{"compound": "Ti₃PdO", "space_group": "Pm-3m", "method": "r²SCAN", "R(450 nm) [%]": 40, "R(550 nm) [%]": 59, "R(633 nm) [%]": 53, "R(650 nm) [%]": 54}
{"compound": "Y₃Mg₃Pd₂Ag", "space_group": "P-62m", "method": "r²SCAN", "R(450 nm) [%]": 52, "R(550 nm) [%]": 62, "R(633 nm) [%]": 65, "R(650 nm) [%]": 64}
{"compound": "Sr₂Au₆Sn₃", "space_group": "P-62m", "method": "r²SCAN", "R(450 nm) [%]": 47, "R(550 nm) [%]": 56, "R(633 nm) [%]": 58, "R(650 nm) [%]": 59}
{"compound": "La₆GeP₂Te₃", "space_group": "C2/m", "method": "r2SCAN+rVV10", "R(450 nm) [%]": 32, "R(550 nm) [%]": 28, "R(633 nm) [%]": 23, "R(650 nm) [%]": 23}
{"compound": "Sc₂Mg₂Ag₃", "space_group": "R-3m", "method": "r²SCAN", "R(450 nm) [%]": 46, "R(550 nm) [%]": 50, "R(633 nm) [%]": 57, "R(650 nm) [%]": 58}
{"compound": "Ta₄Rh₃Pd₉", "space_group": "P-6m2", "method": "r²SCAN", "R(450 nm) [%]": 61, "R(550 nm) [%]": 60, "R(633 nm) [%]": 58, "R(650 nm) [%]": 58}
{"compound": "YPdAu2", "space_group": "Fmmm", "method": "r²SCAN", "R(450 nm) [%]": 47, "R(550 nm) [%]": 45, "R(633 nm) [%]": 57, "R(650 nm) [%]": 58}
{"compound": "Y₆As₂PTe₃", "space_group": "C2/m", "method": "r2SCAN+rVV10", "R(450 nm) [%]": 29, "R(550 nm) [%]": 26, "R(633 nm) [%]": 24, "R(650 nm) [%]": 23}
{"compound": "SmTiGe", "space_group": "P4/nmm", "method": "r²SCAN", "R(450 nm) [%]": 46, "R(550 nm) [%]": 46, "R(633 nm) [%]": 46, "R(650 nm) [%]": 45}
{"compound": "Hf₂Pt₂Sn", "space_group": "P4/mbm", "method": "r²SCAN", "R(450 nm) [%]": 55, "R(550 nm) [%]": 55, "R(633 nm) [%]": 57, "R(650 nm) [%]": 58}
{"compound": "Sr₂AgAu₇", "space_group": "P-4m2", "method": "r²SCAN", "R(450 nm) [%]": 40, "R(550 nm) [%]": 53, "R(633 nm) [%]": 53, "R(650 nm) [%]": 55}
{"compound": "Sr2CuIn3", "space_group": "Cm", "method": "r²SCAN", "R(450 nm) [%]": 53, "R(550 nm) [%]": 60, "R(633 nm) [%]": 59, "R(650 nm) [%]": 58}